{"formula": "zb-ZnS(110), bare", "case": "etch step CH2F2(g) → CH2F (on 1 S) + F (on 1 Zn) (CH2F2 breaking its C-F bond), periodic surface cell, 1.22 nm² in area", "xc": "r2SCAN+rVV10", "fluorine-carbon distance in the transition-state geometry, for the bond that breaks [Å]": 2.01, "lower limit of the imaginary vibrational frequency at the transition state [cm^-1]": 381}
{"formula": "clean rutile GeO2(110) surface", "case": "etch step CHF3(g) → CHF2 (on 1 O) + F (on 1 Ge) (CHF3 breaking its C-F bond), simulation box with 1.07 nm² in-plane area", "xc": "r2SCAN+rVV10", "remark": "sensitive to the slab's thickness", "fluorine–carbon separation in the transition state for the bond that breaks [Å]": 2.34}
{"formula": "adsorbate-free bixbyite Y2O3(111)", "case": "etch step CH2F2(g) → CH2F (on 1 O and 1 Y) + F (on 3 Y) (CH2F2 breaking its C-F bond), simulation box with 1.94 nm² in-plane area", "xc": "r2SCAN+rVV10", "fluorine–carbon separation in the transition state for the bond that breaks [Å]": 2.19, "lower limit of the transition-state imaginary vibrational frequency [cm^-1]": 378}
{"formula": "clean NiO(100) surface", "case": "etch step COF2(g) → COF (on 1 Ni and 1 O) + F (on 2 Ni), with the surface's Ni-O parted (COF2 breaking its C-F bond), periodic surface cell, 1.38 nm² in area", "xc": "r2SCAN+rVV10", "remark": "no Hubbard U; the saddle covers only a later part of the step; the saddle covers only part of the step; the saddle may be that of another motion", "fluorine-carbon distance in the transition-state geometry, for the bond that breaks [Å]": 3.48, "lower limit of the imaginary vibrational frequency at the transition state [cm^-1]": 82}
{"formula": "bare (10-10) surface of β-Si3N4", "case": "etch step COF2(g) → COF (on 1 N) + F (on 1 Si) (COF2 breaking its C-F bond), simulation box with 1.32 nm² in-plane area", "xc": "r2SCAN+rVV10", "fluorine–carbon separation in the transition state for the bond that breaks [Å]": 1.59}